First-principles data

m-hafnium oxide, Al atom occupying a Hf lattice site neighboring a Ti atom occupying a Hf lattice site, charge -1, atom: Al with 6 O at 1.85 to 2.12 Å, part of the defect / PBEsol ΔSCF on r2SCAN geometries (remark: such values missed their lab check, which had only other elements) / Al 2p XPS chemical shift vs. Al on the Hf site (q = -1) 0.00 eV
H out-diffusion at the Pd(111) surface, the weakest-bound atom of a 15.1 H atoms/nm² adlayer (9 per cell), others kept on the surface, from its most stable site 2.15–4.3 Å deep to its most stable site within 2.15 Å below the surface, tunnelling neglected / RPBE + harmonic transition-state theory on rescaled rev-vdW-DF2 geometries and vibrations (remark: not checked against measurements) / log10 k (k in s⁻¹) at 200 °C 9.9 / log10 k (k in s⁻¹) at 300 °C 10.3 / log10 k (k in s⁻¹) at 400 °C 10.5
fluorinated (111) facet of bixbyite-phase In2O3 with 3.4 bridge-bonded F per nm², etch step *InF + *O + HF(g) + HF(g) → *InF-F + *O-H + HF(g) (HF splitting its H-F bond over InF and O, with a second HF as the proton's relay), at a site with one In that starts bonded to O at 2.15, O at 2.16, O at 2.20, O at 2.25, O at 2.27 and F at 2.28 Å, 1.78 nm² cell / HSE06-D3(BJ)//r2SCAN+rVV10 (remark: not checked against measurements; a barrierless path may exist; a higher saddle may lie on the way; a lower path may exist; no saddle was found) / ΔE‡ relative to the initial state of the path 0.79 eV
aqueous cleavage of the Si-H bond of SiH(NH2)2-H (a cluster model of hydrogen-rich nitride or polysilazane) by F⁻, 3 additional explicit water molecules, 1 M etchant, associative mechanism / ωB97M-V/SMD//B3LYP-D4 (remark: this method missed its lab check) / free energy of the pre-reaction complex with respect to the isolated reactants at 25 °C 33.1 kJ mol⁻¹ / free energy of TS1 with respect to the isolated reactants at 25 °C (Si–O formation with 2 H transfers) 88.9 kJ mol⁻¹ / ΔG(INT1, adduct) at 25 °C relative to separated reactants 8.3 kJ mol⁻¹ / ΔG‡(TS2) with respect to the separated reactants for Si–F bond formation at 25 °C 62.5 kJ mol⁻¹ / ΔG of the second intermediate vs. separated reactants (adduct, 25 °C) 33.5 kJ mol⁻¹ / ΔG‡ for Si-H bond cleavage via TS3 measured from the separated reactants at 25 °C 80.2 kJ mol⁻¹
the reaction NH3* + F* → NH2* + HF* on Al-terminated D023-ZrAl3(110) / RPBE//rev-vdW-DF2 (remark: a lower minimum lies just before the saddle) / Ea relative to separately adsorbed reactants 1.54 eV
near-interface H interstitial at coherently strained In0.5Ga0.5P on GaAs(001), site 7.1 Å into the GaAs layer from interface 1, +1 charge state bonded to 1 As + 1 Ga, -1 charge state bonded to 1 Ga / HSE06 (remark: one site in one model) / net spin moment of the cell at charge 0 1 μ_B / shortest bond length of the H atom, to Ga, charge state 0 1.671 Å / IAO charge of the H atom, charge state 0 -0.07 e / maximum Hirshfeld spin moment on a single atom (As), charge state 0 0.33 μ_B
amorphous phase of In-Ga-Zn-O with 1:3:6 cation stoichiometry, O atom (bonded to 1 Ga and 2 Zn; 2.94 Å from the defect) at interstitial H (charge +1; as a hydroxyl; nearest metals Zn at 2.5 Å, Zn at 2.5 Å, Zn at 2.6 Å, Ga at 3.1 Å and In at 3.6 Å) / HSE06 on r2SCAN geometries (remark: such values missed their lab check; a learned potential made the glass; includes a lasting rearrangement of the glass) / ¹⁷O QCC (C_Q) 4.64 MHz
TaB2 (P6/mmm), Rh on B's site / optB86b-vdW on r2SCAN geometries (remark: not checked against measurements) / solution energy of Rh relative to bulk Rh and bulk B 1.29 eV
the gas-phase protolysis Ti(N(CH3)2)2Cl2 + HCOOH → Ti(N(CH3)2)2(HCOO)Cl + HCl / r2SCAN-D4//ωB97X-D3(BJ) (remark: the same calculation in ωB97M-V missed its lab check on transition metals' reaction enthalpies) / ΔrH(298 K) 12.3 kJ mol⁻¹
gaseous ZrCpCl2, name: dichloro(cyclopentadienyl)zirconium / G0W0@ωB97X-D3(BJ)//ωB97X-D3(BJ) (remark: not checked against measurements) / binding energy of occupied level 13 counted down from the HOMO, degenerate levels counted once 23.8 eV / binding energy of occupied level 14 counted down from the HOMO, degenerate levels counted once 27.7 eV / binding energy of occupied level 15 counted down from the HOMO, degenerate levels counted once 36.7 eV / binding energy of occupied level 16 counted down from the HOMO, degenerate levels counted once 37.3 eV
Ru(0001)-(2×2) with 0.25 ML of O in hcp sites, W atom (in F5W; bonded to 5 F, and to O of the surface) of the adsorbed product of the step WF6 → WF5* + F*, at a coverage of 0.99/nm² / RPBE ΔSCF on r2SCAN+rVV10 geometries (remark: not checked against measurements; the product may have lower forms; less sure for a transition metal in a compound) / shift in W 4f7/2 core ionisation energy (binding energy plus adsorbate-free surface work function) relative to tungsten attached to 6 F in WF6 gas -5.83 eV
cubic gallium arsenide, Cu atom occupying a Ga lattice site neighboring a Se atom occupying an As lattice site, charge -1, atom: As with 1 Cu at 2.35 Å and 3 Ga at 2.42 to 2.43 Å, 2.4 Å from the defect / HSE06 ΔSCF on r2SCAN geometries (remark: such values missed their lab check; one k-point can split like atoms by about 0.3 eV) / As 3d core-electron binding energy shift (ΔCEBE) relative to the pristine lattice -0.73 eV
reaction Ni(acac)2(g) + 3/2 HCHO(g) → Ni(s) + 3 C2H2(g) + 11/2 CO(g) + 11/2 H2(g), acac: acetylacetonate / r2SCAN+rVV10//rev-vdW-DF2 (remark: this method missed its lab check, putting depositions too far uphill) / electronic contribution to the reaction energy 15.29 eV / Gibbs free energy of reaction at 200 °C and 1 bar partial pressure of each gas 5.67 eV / Gibbs free energy of reaction at 300 °C and 1 bar partial pressure of each gas 4.01 eV / Gibbs free energy of reaction at 400 °C and 1 bar partial pressure of each gas 2.34 eV
fluorinated α-Al2O3(0001), θ(F) = 10.2 nm⁻², ligand transfer F* + SiHCl(CH3)2 → H* + SiFCl(CH3)2, which hands H to a top Al atom (originally bonded to 2 O and 2 F), periodic surface cell, 1.37 nm² in area / ωB97M-V//r2SCAN+rVV10 (remark: not checked against measurements; the starting site has a lower form) / reactant adsorption energy before reaction (negative means binding) -0.52 eV / ΔE (separated reactants → separated products) 0.22 eV / energy change from the separated reactants to the products as adsorbed, desorption not included -0.33 eV / desorption energy of the gaseous reaction product 0.55 eV
non-crystalline In-Zn oxide of metal composition In:Zn = 1:1, In atom (bonded to 6 O; 3.77 Å from the defect) at an O vacancy (charge +2; the missing O was bonded to 2 In and 2 Zn; nearest metals In at 2.1 Å, In at 2.2 Å, Zn at 2.4 Å, Zn at 2.7 Å and Zn at 3.3 Å) / r2SCAN (remark: such values missed their lab check, which had only other elements; a learned potential made the glass) / ¹¹⁵In NQCC (C_Q) 317 MHz / EFG tensor asymmetry 0.26
interstitial Na near the interface of HfO2/SiO2 on Si(001) (model 2), 2.8 Å into the amorphous SiO2 from interface 3, the second interface of SiO2 with HfO2, bonded to 2 O at charge +1, Fermi level at the VBM of Si, against bcc Na / HSE06 (remark: one site in one model; a hybrid's energy for a metal is a doubtful reference; not checked against measurements) / E_f (q = +1) -2.22 eV